First-principles data

| Compound | System | Theory | Remark | ΔBE(Nb 3d5/2) vs. gas-phase NbCl5 (reference Nb bonded to 5 Cl) [eV] |
|---|---|---|---|---|
| clean m-HfO2(-111) | Nb atom (in Cl4Nb; bonded to 4 Cl, and to 2 O of the surface) of reacted NbCl5 (split into Cl4Nb (on Hf and O) and Cl (on Hf)), at a coverage of 0.76/nm² | HSE06 ΔSCF on r2SCAN+rVV10 geometries | not checked against measurements; other products may be lower; less sure, as electrons probably drifted into a level that the hole pulls down; less sure for a transition metal in a compound | -1.86 |